First-principles data

PET-OMat-S (machine-learned potential) predicts that Pt₇Ti [P-6m2] has a lowest Γ-point phonon frequency excluding acoustic modes (imaginary reported as negative) of 49.15 cm^-1.